- hcp Ru [P63/mmc], -1.2% biaxial strain in the (11-20) plane: EAM (force field) strain energy per atom 9.208 meV/atom, average in-plane normal stress (+ tensile, − compressive) -9.439 GPa